Crystal, Symmetry, Case, Method, Net moment [μB per atom]
Cl2CoF2Na2, C2/m, uudd state, WC+U, 0.00
CrFePt6, P4/mmm, "biaxial ε∥ = +1.6%, (110) plane", r²SCAN, 1.02
LaV2O6, C2/m, +3% biaxial strain in the (010) plane, r²SCAN, 0.11
CoCu3Ni4, P2/m, -, GGA-PBEsol, 0.41